rev-vdW-DF2 predicts that the band of the bend of CH bonded to two C and Ir (the highest in wavenumber of 5 such; 3 modes per cell) at the reacting site after the step O-H* + Ir(MeCp)(chd) → O-Ir(chd)* + MeCpH (chd = 1,3-cyclohexadiene) on α-cristobalite SiO2(101) with 4.9 single silanols per nm² (1.6 nm² cell) (remark: such values missed their lab check in r2SCAN+rVV10; the product may have lower forms) has an intensity-weighted ⟨ν̃_harm⟩ of 1084 cm^-1.